Computed values

We ran N12 on InBiTe2 (R-3m, #166) and found that its G_Hill is 19.96 GPa, its Young's modulus E in the Hill approximation is 48.91 GPa, its C11 is 61.33 GPa, its C12 is 14.31 GPa, its C13 is 20.65 GPa and its C33 is 37.49 GPa.

When Y2RuZnB (P4/mmm, #123) is calculated with r²SCAN, the ρ_calc is 5.860 g/cm³, the average nearest-neighbor distance is 2.437 Å, the lattice parameter a is 5.077 Å, the cell parameter along the c axis is 3.904 Å and the mean bond length at the B site for 2-fold coordination is 1.952 Å.

When LiPd2 (Fd-3m, #227) is calculated with HSE (remark: doubtful: it includes the strain energy of another functional's geometry), the heat of formation is -0.29 eV/atom.

We ran PET-OMat-S (machine-learned potential) on FeCoC (P2_12_12, #18) (SL with (m, n) = (2, 2)) and found that its heat of formation is 0.05 eV/atom.

When CaLaCu2Ge4 (Amm2) is calculated with r²SCAN, the heat of formation is -0.56 eV/atom.

We ran PET-OMat-S (machine-learned potential) on MoCrNi (Imma, #74) and found that its G_Hill is 95.37 GPa, its Young's modulus E in the Hill approximation is 252.0 GPa, its maximum zone-centre phonon frequency ω_max of the modelled cell is 393.2 cm^-1, its ν (Hill average) is 0.321, its polycrystalline P-wave velocity is 6.313 km s⁻¹ and its polycrystalline transverse sound velocity is 3.239 km s⁻¹.

When YScTi4Co2 (Pm, #6) (SL with (m, n) = (1, 1)) is calculated with r²SCAN, the near-Fermi-level density of states (DOS, window half-width ≈ 0.4 eV) is 1.196 states/eV per atom.

When a sheet of Ca2In2S5 is calculated with G0W0+BSE, the binding energy of the first direct exciton is 0.458 eV and the optical gap (lowest bright exciton) is 2.236 eV.

When Zr2TaVN2 (P4mm) is calculated with GGA-PBEsol, the heat of formation is -1.33 eV/atom.

We ran PET-MAD-S 1.6 (machine-learned potential) on BaN2 (C2/c, #15) and found that its heat of formation is -0.72 eV/atom. As measured, BaN2 (C2/c) has a formation enthalpy of -41 kcal/mol (298 K).

We ran OFR2 on Mo6MgCd (P-4m2, #115) (SL with (m, n) = (2, 2)) (remark: doubtful: the average over energy may be far from the value at the Fermi level itself, and can even change the other way) and found that its near-Fermi-level density of states (DOS, window half-width ≈ 0.4 eV) is 0.773 states/eV per atom.

When FePd2Cu (P4/mmm) is calculated with EAM (force field), the C44 is 76.75 GPa, the ν (Hill average) is 0.369, the polycrystalline P-wave velocity is 4.706 km s⁻¹, the polycrystalline transverse sound velocity is 2.145 km s⁻¹ and the Debye characteristic temperature from elastic data is 303.0 K.